Simulation summary

NH2 adsorbate on Mo(321) precovered with acetylacetonate (acac) at an areal density of 1.8 nm⁻², 1.67 nm² cell, acac: acetylacetonate | rev-vdW-DF2 (remark: the layer has a lower arrangement that the search missed) | minimum adsorbate–surface N–Mo distance 2.16 Å | r_max(N–H), adsorbate-internal bonds 1.03 Å